Computed values

Task: estimate the r2SCAN result for the (110) B₂Ba₃N₄ surface (Pm3̄m) (remark: may be polar).
Answer: specific surface energy 0.95 J m-2

Task: estimate the r2SCAN result for the (010) AsGeZr₂ surface (Cmcm).
Answer: specific surface energy 0.58 J m-2

Task: estimate the r2SCAN result for the (112̄6) AlHf₂W₃ surface (R3̄m).
Answer: specific surface energy 2.72 J m-2

Task: estimate the r2SCAN result for the (001) AsMoSnV₂W₁₃ surface (I4mm).
Answer: specific surface energy 0.38 J m-2

Q: What does r2SCAN give for the (211) B2 GaRu surface?
A: The specific surface energy is 2.16 J m-2.

Q: What does r2SCAN give for the (101̄0) BH₃N₃Nd surface (P6₃/m)?
A: The specific surface energy is 0.77 J m-2.

Q: What does r2SCAN+rVV10 give for the (101) As₂Be₄O surface (I4̄2d)?
A: The specific surface energy is 0.63 J m-2.

Task: estimate the r2SCAN+rVV10 result for the (110) Ag₂CdS₄Sn surface (I4̄) (remark: perhaps lowered by a distortion).
Answer: specific surface energy 0.61 J m-2